First-principles data

Off-center Ti_Co in cobalt disilicide (Fm-3m) was studied in RPBE (remark: not checked against measurements), where its relative formation energy of Ti (most stable site = 0) under extreme Co-rich conditions, at which a native defect forms at no energy cost equals 2.45 eV, its relative formation energy of Ti (most stable site = 0) under extreme Si-rich conditions, at which a native defect forms at no energy cost equals 1.54 eV and its defect formation energy relative to the lowest-energy Ti site, with chemical potentials halfway between their extremes equals 2.00 eV.

Within DFT-PBEsol, a substitutional Ti impurity at the Al site (TiAl) in niobium trialuminide (I4/mmm) (the 2b Al site, D022 structure) (remark: not checked against measurements) is found to have a relative formation energy of Ti (most stable site = 0) under extreme Al-rich conditions, at which a native defect forms at no energy cost of 3.17 eV, a relative formation energy of Ti (most stable site = 0) under extreme Nb-rich conditions, at which a native defect forms at no energy cost of 0.00 eV and a defect formation energy relative to the lowest-energy Ti site, with chemical potentials halfway between their extremes of 1.12 eV.

Within DFT-r2SCAN, a substitutional Ti impurity at the Al site (TiAl) in zirconium trialuminide (I4/mmm) (the 4d Al site, D023 structure) (remark: not checked against measurements) is found to have a relative formation energy of Ti (most stable site = 0) under extreme Al-rich conditions, at which a native defect forms at no energy cost of 3.28 eV, a relative formation energy of Ti (most stable site = 0) under extreme Zr-rich conditions, at which a native defect forms at no energy cost of 0.30 eV and a defect formation energy relative to the lowest-energy Ti site, with chemical potentials halfway between their extremes of 1.41 eV.

Ti on W's site in WSi2 (I4/mmm) was studied in DFT-PBEsol (remark: not checked against measurements), where its relative formation energy of Ti (most stable site = 0) under extreme W-rich conditions, at which a native defect forms at no energy cost equals 2.33 eV, its relative formation energy of Ti (most stable site = 0) under extreme Si-rich conditions, at which a native defect forms at no energy cost equals 0.00 eV and its defect formation energy relative to the lowest-energy Ti site, with chemical potentials halfway between their extremes equals 0.00 eV.

A substitutional Ti impurity at the Nb site (TiNb) in niobium disilicide (P6<sub>2</sub>22) was studied in DFT-r2SCAN (remark: not checked against measurements), where its relative formation energy of Ti (most stable site = 0) under extreme Nb-rich conditions, at which a native defect forms at no energy cost equals 1.03 eV, its relative formation energy of Ti (most stable site = 0) under extreme Si-rich conditions, at which a native defect forms at no energy cost equals 0.00 eV and its defect formation energy relative to the lowest-energy Ti site, with chemical potentials halfway between their extremes equals 0.00 eV.

Within RPBE, a substitutional Ti impurity at the Ni site (TiNi) in dinickel silicide (Pnma) (the 4c Ni site whose nearest neighbor is Si at 2.29 Å) (remark: not checked against measurements) is found to have a relative formation energy of Ti (most stable site = 0) under extreme Ni-rich conditions, at which a native defect forms at no energy cost of 1.64 eV, a relative formation energy of Ti (most stable site = 0) under extreme Si-rich conditions, at which a native defect forms at no energy cost of 0.48 eV and a defect formation energy relative to the lowest-energy Ti site, with chemical potentials halfway between their extremes of 0.48 eV.

Within DFT-PBEsol, Ti on Al's site in Ru2Al3 (I4/mmm) (the 2a Al site) (remark: not checked against measurements) is found to have a relative formation energy of Ti (most stable site = 0) under extreme Ru-rich conditions, at which a native defect forms at no energy cost of 0.00 eV, a relative formation energy of Ti (most stable site = 0) under extreme Al-rich conditions, at which a native defect forms at no energy cost of 0.00 eV and a defect formation energy relative to the lowest-energy Ti site, with chemical potentials halfway between their extremes of 0.00 eV.

Within DFT-r2SCAN, an interstitial Ti atom (Ti<sub>i</sub>) in Ni<sub>2</sub>Al<sub>3</sub> (P-3m1) (remark: not checked against measurements) is found to have a relative formation energy of Ti (most stable site = 0) under extreme Ni-rich conditions, at which a native defect forms at no energy cost of 0.00 eV, a relative formation energy of Ti (most stable site = 0) under extreme Al-rich conditions, at which a native defect forms at no energy cost of 0.00 eV and a defect formation energy relative to the lowest-energy Ti site, with chemical potentials halfway between their extremes of 0.00 eV.